DFT results

Compound, Space group, Method, Remark, Energy of mixing from RbLi2AsCl6 and RbNa2AsCl6 in the R-3 structure [meV/atom]
LiNaRbAsCl6, R3, TPSSh, doubtful: it includes the strain energy of another functional's geometry, 5.693